Computed values

DFT-PBEsol gives a silver dopant on a gold site (3-fold site) in Y$_{3}$Au$_{4}$Si$_{4}$ (#71) (25% Ag) a mean density of states in a window of roughly ±0.4 eV centred on E$_{F}$ of 0.394 states/eV per atom.

HSE12s gives a neutral magnesium vacancy (next to 6 Ga, 2 In and 4 Mg) in Mg$_{6}$InGa$_{5}$ (#12) (24-atom cell) a mean density of states in a window of roughly ±0.4 eV centred on E$_{F}$ of 0.338 states/eV per atom.

TASK gives Si substituting for Ga (next to 1 Au and 4 Te) in AuGaTe2 (P1) (1 in 8) a calculated energy of the lowest unoccupied state relative to the highest occupied state of 0.000 eV.

r2SCAN+rVV10 gives a tellurium dopant on a bismuth site (site 1 of 2) in BiS$_{2}$ (bismuth disulfide) (#12) (1 in 12) (remark: doubtful: it includes the strain energy of another functional's geometry) a substitutional energy of 2.01 eV.